Computed values

* Ba4Fe3GeO12 (Im-3): DFT-PBE mass density 6.42 g cm⁻³, cohesive energy (E_coh) 5.12 eV/atom, DOS(E_F) 0.10 per eV per atom
* AgZnF3 (P4/mmm), spin polarization neglected: r²SCAN+U mass density 6.23 g cm⁻³
* LaPtSb (F-43m): DFT-r2SCAN mass density 9.47 g cm⁻³, E_hull (compound itself excluded from the hull) 43 meV atom⁻¹, cohesive energy (E_coh) 5.35 eV/atom
* Ba2YRuO6 (Fm-3m): r²SCAN+rVV10 mass density 6.45 g cm⁻³, E_hull (compound itself excluded from the hull) -75 meV atom⁻¹, cohesive energy (E_coh) 6.08 eV/atom
* Li2Ni3RhO8 (C2/m): r²SCAN+U mass density 5.11 g cm⁻³, E_hull (compound itself excluded from the hull) 14 meV atom⁻¹, DOS(E_F) 0.32 per eV per atom
* Ni(ClO4)2 (nickel perchlorate) (R-3): r²SCAN+rVV10 mass density 3.16 g cm⁻³, E_hull (compound itself excluded from the hull) 160 meV atom⁻¹, cohesive energy (E_coh) 2.95 eV/atom
* Ra6Pr2Co4O15 (Cc): DFT-r2SCAN mass density 7.80 g cm⁻³, E_hull (compound itself excluded from the hull) -12 meV atom⁻¹
* MgVO2 (R-3m): DFT-r2SCAN mass density 4.67 g cm⁻³, E_hull (compound itself excluded from the hull) 10 meV atom⁻¹, cohesive energy (E_coh) 5.62 eV/atom
* NiGaF6 (P312): r²SCAN+U mass density 4.68 g cm⁻³, E_hull (compound itself excluded from the hull) 54 meV atom⁻¹
* KScSe2 (R-3m): DFT-PBE mass density 3.79 g cm⁻³, cohesive energy (E_coh) 4.18 eV/atom
* Heusler Ni2MnSb (Fm-3m): r²SCAN+rVV10 mass density 9.02 g cm⁻³, E_hull (compound itself excluded from the hull) 96 meV atom⁻¹, cohesive energy (E_coh) 4.23 eV/atom, DOS(E_F) 0.51 per eV per atom
* KNbSe2 (P63/mmc): r²SCAN+rVV10 mass density 5.33 g cm⁻³, E_hull (compound itself excluded from the hull) 7 meV atom⁻¹, cohesive energy (E_coh) 4.47 eV/atom
* Cs2KZn3As3 (P63/mmc): r²SCAN+rVV10 mass density 4.70 g cm⁻³, E_hull (compound itself excluded from the hull) 0 meV atom⁻¹, cohesive energy (E_coh) 2.44 eV/atom
* Ta3IrB4 (Pmmm), spin polarization neglected: DFT-PBE mass density 14.69 g cm⁻³, cohesive energy (E_coh) 7.78 eV/atom, DOS(E_F) 0.51 per eV per atom
* KSrRu2O6 (I4/mmm): DFT-r2SCAN mass density 5.86 g cm⁻³, E_hull (compound itself excluded from the hull) 14 meV atom⁻¹, cohesive energy (E_coh) 4.95 eV/atom, DOS(E_F) 0.14 per eV per atom
* RbCuCrF6 (C2): r²SCAN+U mass density 3.88 g cm⁻³, E_hull (compound itself excluded from the hull) -7 meV atom⁻¹
* CoPdGe2 (Pmc21): DFT-r2SCAN mass density 8.88 g cm⁻³, E_hull (compound itself excluded from the hull) 10 meV atom⁻¹, cohesive energy (E_coh) 4.40 eV/atom, DOS(E_F) 0.15 per eV per atom
* FeO (C2/m): r²SCANh mass density 5.21 g cm⁻³ [expt.: FeO (wüstite, Fm-3m): density 5.7 g/cm³]
* CaOs2Si2 (I4/mmm): DFT-PBE mass density 9.20 g cm⁻³, E_hull (compound itself excluded from the hull) -150 meV atom⁻¹, cohesive energy (E_coh) 6.08 eV/atom, DOS(E_F) 0.49 per eV per atom
* YOs2C2 (P-3m1): DFT-r2SCAN mass density 12.35 g cm⁻³, E_hull (compound itself excluded from the hull) 322 meV atom⁻¹, cohesive energy (E_coh) 7.07 eV/atom, DOS(E_F) 0.55 per eV per atom
* LuMg2RuO6 (R3): DFT-r2SCAN mass density 6.31 g cm⁻³, E_hull (compound itself excluded from the hull) 29 meV atom⁻¹, cohesive energy (E_coh) 5.63 eV/atom
* Ba(OH)2·H2O (Pmc21): r²SCAN+rVV10 mass density 3.81 g cm⁻³, E_hull (compound itself excluded from the hull) 23 meV atom⁻¹, cohesive energy (E_coh) 4.15 eV/atom [expt.: Ba(OH)2(H2O) (phase not stated): density 3.743 g/cm³ (powder, relative density)]
* Hf3Ta2Si3B (P63/mcm): DFT-r2SCAN mass density 11.65 g cm⁻³, cohesive energy (E_coh) 6.97 eV/atom, DOS(E_F) 0.26 per eV per atom
* Na2CoO3 (Cm): DFT-r2SCAN mass density 4.22 g cm⁻³, E_hull (compound itself excluded from the hull) 29 meV atom⁻¹, cohesive energy (E_coh) 4.01 eV/atom, DOS(E_F) 0.09 per eV per atom